Calculated properties

We ran r²SCAN+D3(BJ) on S substituting for Se (site 3 of 7) in Nb2W2Se7Te (space group P1) (1 in 14) and found that its substitutional energy is -0.44 eV.
When Sc_Ta in Ba₂LaTaO₆ (space group #12) (1 in every 4 substituted) is calculated with r²SCAN, the substitutional energy is 4.75 eV.
We ran HSE on Rh_Ni in MoNiAl₁₀ (space group #148) (1 in every 4 substituted) and found that its substitutional energy is -1.90 eV.
We ran SevenNet-l3i5 (machine-learned potential) on Cu_Mg in Mg₂ScPd₂ (space group #164) (1 in every 12 substituted) and found that its substitutional energy is 0.63 eV.
We ran MACE-MPA-0 (machine-learned potential) on Tl substituting for In (site 2 of 2) in Gd3InO6 (space group R-3) (1 in 4) and found that its substitutional energy is 2.25 eV.
When In substituting for Si (site 3 of 4) in HfSi2C3 (space group P3m1) (1 in 16) is calculated with PET-OMat-S (machine-learned potential), the substitutional energy is 3.02 eV.
When Ag_Pd in Sc₄RhPd₂Ga (space group #166) (1 in every 8 substituted) is calculated with GGA-PBEsol, the substitutional energy is 1.13 eV.
When Cu substituting for Pd in K2PdF6 (space group P-3m1) (1 in 6) is calculated with r²SCAN, the substitutional energy is 1.33 eV.
We ran r²SCAN on S_O (site 5 of 8) in BaHf₂O₅ (space group #12) (1 in every 30 substituted) (remark: doubtful) and found that its substitutional energy is 3.09 eV.
When In_Sc (site 1 of 2) in Sc₃SiS₂ (space group #12) (1 in every 15 substituted) is calculated with OFR2 (remark: doubtful: it includes the strain energy of another functional's geometry), the substitutional energy is 3.33 eV.
When Hg_Cu in Sr₂CuZn₂Sb₃ (space group #194) (1 in every 6 substituted) is calculated with r²SCAN, the substitutional energy is 0.68 eV.
When Pb_Ag (14-fold site) in SrAg₆Sn₂ (space group #123) (1 in every 24 substituted) is calculated with GGA-PBEsol, the substitutional energy is 0.62 eV.
We ran MACE-MPA-0+D3(BJ) (machine-learned potential) on Sb_P (site 1 of 7) in Ga₇AlP₇As (space group #8) (1 in every 14 substituted) and found that its substitutional energy is 1.07 eV.
When Au substituting for Ti in MoSi2-type Ti2Pd (space group I4/mmm) (1 in 18) is calculated with BEEF-vdW, the substitutional energy is 0.50 eV.
When Os_Fe in Mn₃Fe₂Ge₃ (space group #193) (1 in every 8 substituted) is calculated with HSE, the substitutional energy is -0.07 eV.
We ran LDA on In_Cd in CdSnZn₂Te₄ (space group #82) (1 in every 4 substituted) (remark: doubtful: it includes the strain energy of another functional's geometry) and found that its substitutional energy is 0.52 eV.
When Fe_Pd in SrPd₃CuB (space group #191) (1 in every 18 substituted) is calculated with GGA-PBEsol, the substitutional energy is 1.47 eV.
When Pt_Al in Ta₃AlC₂ (space group #194) (1 in every 8 substituted) is calculated with r²SCAN, the substitutional energy is 0.45 eV.
When Hg_Al (site 5 of 5) in Ni₂Al₉ (space group #14) (1 in every 36 substituted) is calculated with GGA-PBEsol, the substitutional energy is 0.61 eV.
We ran r²SCAN+rVV10 on Al_Zn (site 5 of 5) in Cd₃Zn₅O₈ (space group #156) (1 in every 15 substituted) and found that its substitutional energy is -3.57 eV.
When Ge_Sb in CaZnSbH (space group #166) (1 in every 8 substituted) is calculated with GGA-PBEsol, the substitutional energy is 0.78 eV.
When Zn substituting for Ga in Pt4GaSn (space group P4/mmm) (1 in 4) is calculated with PET-MAD-S 1.6 (machine-learned potential), the substitutional energy is 0.87 eV.
When Ge_Zn in chalcopyrite zinc tin arsenide (1 in every 8 substituted) is calculated with GGA-PBEsol (remark: doubtful), the substitutional energy is 1.40 eV.
We ran LDA on S_Se (site 2 of 4) in TlSbSe₂ (space group #1) (1 in every 24 substituted) (remark: doubtful: it includes the strain energy of another functional's geometry) and found that its substitutional energy is -0.11 eV.